(101)-oriented α-cristobalite SiO₂ with 2.4 O–TMS and 2.4 OH surface groups per 100 Å², band of the antisymmetric Si-C stretch of CH3 bonded to Si (mixed with the rock of CH3 bonded to Si; motion of the slab's own bonds; one mode per cell) at the reacting site before the step O-H* + HfCl4 → O-HfCl3* + HCl, cell covering 1.6 square nanometres
functional: r2SCAN+rVV10
remark: one of several forms of this termination; less sure, as it couples to atoms that were held
share of the named motion in the band: 49 %